Calculated properties

1. YAuAl (Pnma): HSE06 computed E_gap 0.00 eV
2. K2NiF6 (Fm-3m), (110) slab, 11.4 Å thick layer: MS1 computed E_gap 2.75 eV
3. CsGdTe4 (P4/nbm), (100) slab, 6.8 Å thick layer: HISS computed E_gap 1.77 eV
4. La4Zn3Ga (R-3m), (11-20) slab, 5.2 Å thick layer: r²SCAN computed E_gap 0.00 eV